Computed values

When YAuSe2 (R-3m) (on the lattice of YAuS2) is calculated with evGW0@r2SCAN, the calculated direct gap E$_g$,dir is 3.441 eV. When Sb$_4$Se$_3$ (No. 62) (under 2 GPa pressure) is calculated with N12-SX, the calculated direct gap E$_g$,dir is 1.323 eV. When AlBNP (Pmc21) (+3% biaxial strain in the (100) plane, other dimensions held) is calculated with PBE0, the calculated direct gap E$_g$,dir is 2.514 eV. We ran HSEsol on InAl$_2$N$_3$ (No. 44) (under biaxial strain of +1% in the (010) plane) and found that its calculated direct gap E$_g$,dir is 2.927 eV. When Hg$_2$Zn$_4$Se$_3$Te$_3$ (No. 156) is calculated with HSE06, the calculated direct gap E$_g$,dir is 0.255 eV. When cubic double perovskite strontium aluminum niobate is calculated with DD-PBE0, the calculated direct gap E$_g$,dir is 5.150 eV. We ran HISS on MgCaZn$_3$O$_5$ (No. 44) and found that its calculated direct gap E$_g$,dir is 4.032 eV and its directional harmonic mean hole mass ⟨1/m$_h$*⟩⁻¹ is 2.071 mₑ. We ran r2SCAN-L on PbBrI (No. 166) and found that its calculated direct gap E$_g$,dir is 2.470 eV.